Computed values

1. SrCu₃Rh₄O₁₂ [Im3̄]: r2SCAN+U ħω_p 1.78 eV, root mean square (RMS) electron velocity on the Fermi surface 1.88 ×10⁵ m/s, λ × ρ0 32.9 ×10⁻¹⁶ Ω m², spin polarization P of the electric current -99 %
2. Ti₃MoRu [Cmcm]: r2SCAN meta-GGA magnetisation μ0M 0.16 T, Fermi-level spin polarization 25 %
3. La₃P₂S [Immm]: r2SCAN+rVV10 product of resistivity and electron mean free path along the least favourable axis 30.1 ×10⁻¹⁶ Ω m²
4. TlCu7S4 [P4/n]: r2SCAN meta-GGA electron density-of-states effective mass 0.35 m₀, effective density of states in the conduction band at 300 K 5.3e+18 cm⁻³, spacing of the two lowest CBs 0.22 eV, hole effective mass 1.2 m₀, valence band DOS mass 4.6 m₀, VB effective density of states at 300 K 2.5e+20 cm⁻³
5. Y₃NiAl [Pnma]: r2SCAN meta-GGA average QTAIM atomic volume of Y 22.6 Å³, average QTAIM atomic volume of Ni 28.2 Å³, average QTAIM atomic volume of Al 26.7 Å³
6. Sc6CoRu5 [Immm]: r2SCAN meta-GGA single-crystal elastic constant C11 207 GPa, single-crystal elastic constant C12 81.7 GPa, single-crystal elastic constant C13 120 GPa, single-crystal elastic constant C22 246 GPa, single-crystal elastic constant C23 83.3 GPa, single-crystal elastic constant C33 211 GPa
7. Pd₉Ga₂Sn [P4/mmm]: r2SCAN meta-GGA calculated E_gap 0.00 eV
8. Cs2Ge4O9 [P63/m]: r2SCAN shifted to the HSE06 gap n(0) 1.76, high-frequency dielectric constant ε∞ 3.09, refractive index n (λ = 589 nm) 1.78, zero-frequency electronic birefringence Δn(0) 0.043, birefringence Δn at 589 nm 0.046, Abbe number 49
9. Au₅Zn₄Ga [P4/mmm]: r2SCAN meta-GGA Au 5d orbital occupancy per atom 9.8, occupied Au 5d band centre relative to EF -5.16 eV, Zn 3d orbital occupancy per atom 10, occupied Zn 3d band centre relative to EF -7.96 eV, Ga 4s orbital occupancy per atom 1.4, occupied Ga 4s band centre relative to EF -6.03 eV
10. Li₂CeLuF₈ [I4̄]: r2SCAN+U electric field gradient Vzz at Lu -3.34 ×10²¹ V/m², ηQ(Lu) 0.00, Lu quadrupolar coupling constant CQ (absolute value) 282 MHz, highest Lu NQR frequency 60.5 MHz
11. Nb2Ir2GaSb [I-42d]: r2SCAN shifted to the HSE06 gap n(0) 4.23, high-frequency dielectric constant ε∞ 17.9, refractive index n (λ = 589 nm) 5.80, zero-frequency electronic birefringence Δn(0) 0.012, birefringence Δn at 589 nm 0.172, direct absorption onset at α = 1 μm⁻¹ 1.44 eV
12. Ba7SiO4(BO3)3Br [P63mc]: r2SCAN meta-GGA calculated E_gap 4.99 eV
13. LiHgAs [Fddd]: r2SCAN meta-GGA energy above the convex hull 0.0 meV per atom, E_coh 2.03 eV per atom, theoretical density 6.58 g/cm3, spin-orbit-corrected formation energy per atom -0.405 eV per atom
14. Cs₂Mo₁₅S₁₉ [R3̄c]: r2SCAN meta-GGA N(EF) 0.40 per eV per atom
15. Sr₃AlP₃ [Pnma]: r2SCAN+rVV10 average QTAIM atomic volume of Sr 19.8 Å³, average QTAIM atomic volume of Al 7.5 Å³, average QTAIM atomic volume of P 38.5 Å³
16. HfNbMo [Imma]: r2SCAN meta-GGA free-carrier plasma energy without interband screening 4.73 eV, lowest principal unscreened plasma frequency 4.50 eV, lowest volume plasmon energy Ep 12.81 eV, fraction of incident sunlight absorbed by an opaque specimen 36 %, T_lum (film thickness 10 nm) 11 %, width of the hyperbolic frequency range 0.00 eV
17. Ti₄CuGaC₂ [P6̄m2]: r2SCAN meta-GGA ⟨q_Bader⟩(Ti) 1.51 e, ⟨q_Bader⟩(Cu) -0.98 e, ⟨q_Bader⟩(Ga) -0.96 e, ⟨q_Bader⟩(C) -2.04 e
18. LuAlO₃ [I4/mcm]: r2SCAN meta-GGA m* of holes parallel to the (001) plane 3.2 m₀, hole eff. mass (c direction) 3.0 m₀
19. EuAuIn₄ [Cmcm]: r2SCAN meta-GGA reflectance at 450 nm 66 %, reflectance at 550 nm 68 %, reflectance at 633 nm 69 %, reflectance at 650 nm 70 %
20. Ta₂MoSi₆ [C222]: r2SCAN meta-GGA single-crystal elastic constant C44 157 GPa, single-crystal elastic constant C55 155 GPa, single-crystal elastic constant C66 162 GPa
21. ZnGa7Al4 [P-1]: r2SCAN meta-GGA product of resistivity and electron mean free path along the least favourable axis 7.47 ×10⁻¹⁶ Ω m²
22. C₆H₇NS [Pc]: r2SCAN+rVV10 single-crystal elastic constant C46 1.0 GPa
23. Mg₁₄NiCrO₁₆ [P4/mmm]: r2SCAN+U net spin moment 0.17 μB/atom
24. Pt2Zn3Al [Fd-3m]: r2SCAN meta-GGA single-crystal elastic constant C11 217 GPa, single-crystal elastic constant C12 103 GPa, single-crystal elastic constant C44 33.9 GPa
25. NaMn(SO₄)₂ [C2/m]: r2SCAN+U Mn quadrupolar coupling constant CQ (absolute value) 49.7 MHz, highest Mn NQR frequency 14.9 MHz, electric field gradient Vzz at S -3.22 ×10²¹ V/m², ηQ(S) 0.93, S quadrupolar coupling constant CQ (absolute value) 5.40 MHz, highest S NQR frequency 3.07 MHz
26. Tl₂IBr₃ [Ibam]: HSE06 hybrid DFT calculated lowest direct bandgap 2.51 eV, calculated E_gap with SO coupling 2.38 eV, calculated minimum direct band gap with spin-orbit coupling 2.47 eV
27. Y₄Sc₂Zn₃C₃ [C2/c]: r2SCAN meta-GGA ⟨q_Bader⟩(Y) 1.68 e, ⟨q_Bader⟩(Sc) 1.61 e, ⟨q_Bader⟩(Zn) -1.03 e, ⟨q_Bader⟩(C) -2.27 e
28. Na₂TlGaSe₄ [I4̄2m]: r2SCAN+rVV10 shifted to the HSE06 gap n(0) 2.67, high-frequency dielectric constant ε∞ 7.16, refractive index n (λ = 589 nm) 3.08, zero-frequency electronic birefringence Δn(0) 0.367, birefringence Δn at 589 nm 0.457, direct absorption onset at α = 1 μm⁻¹ 2.37 eV
29. CaPu(PO4)2 [C2/m]: HSE06 hybrid DFT calculated lowest direct bandgap 2.83 eV
30. MoNi₁₂Zn₃ [P4/mmm]: r2SCAN meta-GGA (remark: metallic, and in good metals electrons carry most of the heat) Pugh's ductility index (B/G) 2.26, longitudinal elastic wave velocity (vl) 5.95 km/s, transverse sound velocity 3.14 km/s, average elastic wave velocity vm 3.51 km/s, Debye temperature 468 K, minimum lattice contribution to the thermal conductivity 1.4 W/m-K
31. CaCe₂I₆ [C2/m]: r2SCAN+rVV10 electric field gradient Vzz at Ca -0.36 ×10²¹ V/m², ηQ(Ca) 0.78, Ca quadrupolar coupling constant CQ (absolute value) 0.351 MHz, highest Ca NQR frequency 0.070 MHz
32. SrLaRh2N2 [P-4m2]: r2SCAN meta-GGA atomic volume 18.2 Å^3/atom